Computed values

Cu2CdO4 (P2/c) was studied in r2SCAN+U, where its volumetric mass density equals 5.87 g/cm^3 and its formation energy ΔEcp relative to the most competing phases equals 99 meV per atom. Within DFT-r2SCAN, CsRbCdSiSe4 (Pca21) is found to have a ΔEf of -1.04 eV/atom.